{"compound": "InGa3O6", "space_group": "Cm", "system": "+1% biaxial strain in the (001) plane", "method": "DFT (PBE)", "energy relative to the unstrained structure [meV atom⁻¹]": 1.858, "mean in-plane stress σ∥ (positive = tensile) [GPa]": 2.752}
{"compound": "Cu₆Ni₂Pt₃Co", "space_group": "Pmm2", "system": "-1.2% (100) biaxial strain", "method": "PET-OMat-S (machine-learned potential)", "energy relative to the unstrained structure [meV atom⁻¹]": 3.248, "mean in-plane stress σ∥ (positive = tensile) [GPa]": -3.370}